{"compound": "orthorhombic Cd2OS", "space_group": "Pmmn", "method": "GGA-PBEsol", "E_form [eV atom⁻¹]": -0.75}
{"compound": "trigonal intermetallic YbGd2In3", "space_group": "P-3m1", "method": "HSE", "remark": "doubtful: it includes the strain energy of another functional's geometry", "E_form [eV atom⁻¹]": -0.48}
{"compound": "trigonal Au6GeBi2", "space_group": "P-3m1", "method": "PET-OMat-S (machine-learned potential)", "remark": "doubtful: it relaxed to a cell whose proportions differ from the given one's by over 8%", "E_form [eV atom⁻¹]": 0.01}
{"compound": "Zr2VCo2Cu", "space_group": "C2/m", "method": "r²SCAN", "E_form [eV atom⁻¹]": -0.14}